DFT results

Crystal & Space group & System & Method & Remark & Surface energy γ [J/m2] \\
\hline
HfTaGe(001) & P4/nmm & 7.4 Å film & r2SCAN+SOC & - & 2.24 \\
LiBi(110) & P4/mmm & 16.5 Å film & r2SCAN+SOC & doubtful: it includes the strain energy of another functional's geometry & 0.31 \\
Sc$_{2}$CrF$_{8}$(110) & C2/m & 15.3 Å film & r2SCAN+rVV10 & - & 0.93 \\
ordered In$_{0.2}$Al$_{0.8}$P(100) & I-4 & 17.5 Å film & DFT-r2SCAN & - & 1.72 \\
La2CoPtGe4 & Amm2 & (110) surface, 7.6 Å film & vdW-DF & doubtful: it includes the strain energy of another functional's geometry & 1.11 \\
Cs$_{2}$TiClBr$_{5}$(100) & I4mm & 14.9 Å film & DFT-PBEsol & - & 0.09 \\
LaIrZn(11-20) & P-6m2 & 6.5 Å film & r2SCAN+D3(BJ)-ATM+SOC & - & 1.42 \\
Pt2Si3 & P63/mmc & (10-10) surface, 6.8 Å film & DFT-r2SCAN & - & 1.90 \\